r²SCAN run on orthorhombic ordered Ta0.5Nb0.5Au in Pmma finished: Nb NQCC (absolute value) = 11.6 MHz, maximum niobium nuclear quadrupole resonance (NQR) frequency = 1.93 MHz
r²SCAN run on monoclinic cerium titanium rhenium nitride Ce2TiReN6 in P21/c finished: Re NQCC (absolute value) = 408 MHz, maximum rhenium nuclear quadrupole resonance (NQR) frequency = 121 MHz
r²SCAN run on orthorhombic rubidium vanadium oxide RbVO3 in Pbcm finished: V NQCC (absolute value) = 5.02 MHz, maximum vanadium nuclear quadrupole resonance (NQR) frequency = 0.972 MHz
r²SCAN run on monoclinic barium zinc vanadium oxide BaZnV2O7 in P21/c finished: Zn NQCC (absolute value) = 16.2 MHz, maximum zinc nuclear quadrupole resonance (NQR) frequency = 4.31 MHz